crystal & space group & system & functional & remark & energy of formation [eV] \\
\hline
TaRuPtPd & Pmmm, orthorhombic & point defect V_Pd⁰, 32-atom cell, from the pure elements & HSE06 & doubtful: it includes the strain energy of another functional's geometry & 2.70 \\